Compound & Case & Functional & Remark & Arrhenius activation energy of the reaction from the adsorbed state (250 °C) [eV] & Log10 of the prefactor of the reaction from the adsorbed state in s⁻¹ (250 °C) & Log10 of the rate constant of the reaction from the adsorbed state in s⁻¹ (250 °C) & Log10 of the reverse rate constant in s⁻¹ (250 °C) & Log10 of the reaction probability per collision (250 °C) \\
\hline
pristine TiN(100) & reaction aniline → C6H6N* + H* (by C-H scission, on the surface's metal atoms), supercell area 1.16 nm², p$_{gas}$ = 10 Pa & transition-state theory on r²SCAN+rVV10 & this method missed its lab check on sticking probabilities & 1.33 & 12.7 & -0.1 & 6.6 & -5.8 \\